An O atom (neighbours Ga at 1.88 Å (which has 3 O), Ga at 1.88 Å (4 O), Zn at 2.08 Å (4 O), Zn at 2.34 Å (4 O); 2.84 Å from the defect) at an O vacancy holding one H (charge +1; as H on metal; the missing O was bonded to 1 In, 1 Ga and 1 Zn; nearest metals Ga at 1.5 Å, Zn at 2.4 Å, In at 3.3 Å, Zn at 3.4 Å and Zn at 3.4 Å) in amorphous InGaZnO4 with a low mass density of 5.24 g cm⁻³ was studied in LAK on r2SCAN geometries (remark: such values missed their lab check; a learned potential made the glass), where its electric quadrupole coupling constant C_Q of the O-17 nucleus equals 3.72 MHz and its electric field gradient asymmetry parameter equals 0.59.